## (100)-oriented CoAsP surface (P2₁/c)
r²SCAN results
r²SCAN ΔE_ads(H): -0.23 eV
NH₂ adsorption energy (r2SCAN): 0.14 eV
r²SCAN adsorption energy difference ΔE_H − ΔE_NH₂: -0.38 eV

## Ba₃CaNb₂O₉ (P-3m1), neutral Vac_Nb, Nb-rich conditions
r²SCAN results
E_f: 14.11 eV

## tetragonal AgInSe₂
HSE06 with spin-orbit coupling results
offset of the lowest direct bandgap above the fundamental bandgap (HSE06 hybrid functional with spin–orbit interaction): 0.00 eV
HSE06 band gap reduction due to spin-orbit coupling: 0.07 eV

## Bi₂Mg₄O₉ (P-3c1), Coᵢ
r²SCAN results
remark: may include the filling of a band
binding energy E_b of one inserted Co atom: -0.26 eV

## (001)-oriented Fe₄Co surface (I4/m)
r²SCAN results
surface energy γ: 2.69 J m⁻²

## CdWN₂ (P6₃mc)
r²SCAN+rVV10 results
density: 11.33 g/cm³
energy above the convex hull of competing phases: 127 meV per atom
E_coh per atom: 5.10 eV/atom
total DOS at the Fermi energy: 0.13 per eV per atom

## Sr2CdIrO6 (P21/c)
r²SCAN results
net magnetization: 0.00 Bohr magnetons per atom

## BaTe₂ (I4/mcm)
r²SCAN+rVV10 results
energy of the next band above the CBM at the same k-point, relative to the CBM: 0.85 eV
minimum energy spacing between the highest and second-highest valence bands near the band edge: 1.07 eV
smallest principal effective mass of holes: 0.31 mₑ
highest hole effective mass in any crystal direction: 1.86 mₑ
energy separation between the VBM and the opposite-spin valence band edge: 0.00 eV
VB1–VB2 splitting at the VBM: 1.18 eV

## stannite Cu₂CdGeS₄
DD-r²SCANH with spin-orbit coupling results
DD-r²SCANH E_g(min. direct) − E_g(fundamental): 0.00 eV

## ordered In₁.₉₃₇₅Ga₀.₀₆₂₅O₃ (R3)
r²SCANh results
net magnetization: 0.00 Bohr magnetons per atom

## Ta3C (R-3m)
r²SCAN results
density: 15.30 g/cm³
energy above the convex hull of competing phases: 98 meV per atom
E_coh per atom: 8.30 eV/atom
total DOS at the Fermi energy: 0.44 per eV per atom

## (03-1)-oriented Ga₅SnSb₃Te surface (P1)
r²SCAN+rVV10 results
surface energy γ: 0.67 J m⁻²

## (001)-oriented FeCo₆Ga₃ surface (P2₁/m)
r²SCAN results
vacuum work function: 4.55 eV

## KBaRhH6 (F-43m)
r²SCAN results
density: 3.69 g/cm³
energy above the convex hull of competing phases: -49 meV per atom
E_coh per atom: 3.07 eV/atom

## Y₅Zn₂Bi (I4/mcm)
r²SCAN+rVV10 results
elongation of the Wulff shape: 1
flatness of the equilibrium crystal habit: 1.11
percentage of total facet area from the dominant form in the equilibrium morphology: 17 %
mean surface energy of the equilibrium morphology: 1.25 J m⁻²
formation energy ΔE_f for a 5 nm crystallite: -0.258 eV/atom
sphericity of the Wulff shape: 0.97

## Pt2Ga2Al (P-3m1), interstitial H
r²SCAN results
binding energy E_b of one inserted H atom: -0.85 eV
volume occupied by a single inserted H atom: 3.4 Å³
change in the cell's net magnetic moment due to a single hydrogen interstitial: 0.00 μB